Simulation summary

We ran GGA-PBE on La2YScO6 (#156) and found that its calculated VBM–CBM gap is 3.27 eV.

When Cd2SSe (#160) (-2% isotropic strain within the (0001) plane) is calculated with SevenNet-l3i5+D3(BJ) (machine-learned potential), the lowest zone-centre optic mode frequency (negative when imaginary) is 27.87 cm⁻¹.

We ran r²SCAN on Cd2MoSiO6 (#225) and found that its DOS within ~0.2 eV of EF is 0.296 states/eV per atom, its spin polarization P close to the Fermi level is 86.25 % and its maximum spin magnetic moment on a single atom is 0.967 μ_B.

We ran GGA-PBEsol on MnGa4 (#229) (-1.2% isotropic strain within the (001) plane) and found that its volume is 16.7 Å3/atom.

When TaNbO4 (#113) is calculated with PET-OMat-S (machine-learned potential), the single-crystal elastic constant C44 is 64.25 GPa, the VRH Poisson's ratio is 0.351, the vL (polycrystal) is 6.529 km s⁻¹, the vt (polycrystal) is 3.125 km s⁻¹ and the ΘD (elastic) is 455.5 K.

We ran GGA-PBE on Sr2ZrRuO6 (#87) (-2.4% isotropic strain within the (100) plane) and found that its calculated VBM–CBM gap is 0.00 eV.

We ran MACE-MPA-0 (machine-learned potential) on HfTaNbC3 (#156) (-1% uniaxial deformation along [0001]) and found that its E_strained − E_unstrained is 1.756 meV/atom and its uniaxial tensile stress (negative in compression) is -4.828 GPa.

When WMoN (#74) (shear strain of +4.5% between the [100] and [001] directions) is calculated with GGA-PBEsol, the DOS within ~0.2 eV of EF is 0.503 states/eV per atom, the E_strained − E_unstrained is 10.33 meV/atom and the shear component of the stress tensor is 6.109 GPa.